When a Sn atom (in Br2HOSn; bonded to O and 2 Br, and to 3 O of the surface) of the adsorbed product of the step O-SnBr3* + H2O → O-SnBr2(OH)* + HBr (earlier: SnBr4 binds at O-H and loses Br as HBr) on amorphous InGaZnO4 with 6.9 OH per nm² (coverage 0.86 per nm²) is calculated with PBEsol ΔSCF on r2SCAN+rVV10 geometries (remark: not checked against measurements; one small patch, and a learned potential made the glass; the surface is metastable, as it has a lower form; the product may have lower forms), the Sn 3d5/2 binding energy shift relative to Sn bonded to 4 Br in gas-phase SnBr4 is -2.71 eV.
When a Sn atom (in Cl2Sn; bonded to 2 Cl, and to 2 Si and 2 Ti of the surface) of reacted SnCl4 (split into Cl2Sn (on Si and Ti) and 2 × Cl (on Ti)) on clean C54 TiSi2(001) surface (adsorbed at an areal density of 0.64/nm²) is calculated with RPBE ΔSCF on r2SCAN+rVV10 geometries (remark: not checked against measurements; the thin slab distorts; the surface is metastable, as it has a lower form; other products may be lower), the Sn 3d5/2 BE shift from Sn with 4 bonded Cl neighbors in SnCl4 vapor (WF of the adsorbate-free surface added) is -5.77 eV.
When a Sn atom (bonded to 4 N, and to N of the surface) of intact adsorbed Sn(NMe2)4 on bare, distorted (100) surface of cubic TaN (adsorbed at an areal density of 0.65/nm²) is calculated with r2SCAN ΔSCF on r2SCAN+rVV10 geometries (remark: not checked against measurements; the thin slab distorts; the surface is metastable, as it has a lower form; the slab is probably too thin, so it may be 0.4 eV off; at best metastable, as a reacted form is lower), the core-level Sn 3d5/2 binding-energy shift (relative to Sn bonded to 4 N in gaseous Sn(NMe2)4, after adding the adsorbate-free surface's work function) is -1.47 eV, the initial-state part of the Sn 3d5/2 shift (relative to Sn bonded to 4 N in gaseous Sn(NMe2)4, after adding the adsorbate-free surface's work function) is 0.98 eV and the final-state (screening) part of the Sn 3d5/2 shift (relative to Sn bonded to 4 N in gaseous Sn(NMe2)4, after adding the adsorbate-free surface's work function) is -2.45 eV.
We ran HSE06 ΔSCF on r2SCAN+rVV10 geometries on a Sn atom (in C2H8NOSn; bonded to O and N, and to 3 O of the surface) of the adsorbed product of the step (O)2Sn(NMe2)2* + H2O → (O)2Sn(NMe2)(OH)* + HNMe2 (earlier: Sn(NMe2)4 binds at O-H and loses NMe2 as HNMe2, then the grafted group loses NMe2 as HNMe2 to another O-H) on hydroxylated rutile SnO2(110), with 4.7 terminal OH and 4.7 bridging OH per nm² (coverage 0.78 per nm²) (remark: not checked against measurements; one NMe2 had taken a further hydrogen beforehand, which the equation doesn't show; the product may have lower forms) and found that its Sn 3d5/2 XPS shift relative to Sn bonded to 4 N in tetrakis(dimethylamido)tin vapor is 1.14 eV.